Computed values

LaZn₂GaAl (Imm2), +0.5% (001) biaxial strain; v2-sregTM; electronic DOS in a window of about ±0.2 eV centered on the Fermi energy: 0.296 states/eV per atom
TaMoCo₅Ru (P4/mmm); PBEsol; electronic DOS in a window of about ±0.2 eV centered on the Fermi energy: 0.923 states/eV per atom; Hill shear modulus: 159.5 GPa; E_VRH: 403.8 GPa; C11: 436.7 GPa; C12: 232.2 GPa; C13: 201.4 GPa